{"compound": "In2O5Sn", "space_group": "C2/c", "system": "no spin", "method": "r²SCAN", "calculated band gap E_g [eV]": 1.9}
{"compound": "NiO6Sb3", "space_group": "P42", "method": "r2SCAN+U+rVV10", "calculated band gap E_g [eV]": 2.1}